Calculated properties

A surface N atom (bonded to 3 Si; 0.4 Å below the adsorbate-free surface's top heavy atom; N-Si 1.73 to 1.93 Å) beside reacted MoF6 (split into F3Mo (on N) and 3 × F (on Si)) on bare β-Si3N4(0001) (coverage 0.67 per nm²) was studied in PBEsol ΔSCF on r²SCAN+rVV10 geometries (remark: its lab check passed, but had no case like this; the surface is metastable, as it has a lower form; other products may be lower), where its BE(N 1s) relative to E_vac of the surface prior to adsorption (single-line experimental calibration) equals 402.86 eV and its binding energy offset of the nitrogen 1s photoemission peak from the substrate's own peak equals 0.05 eV.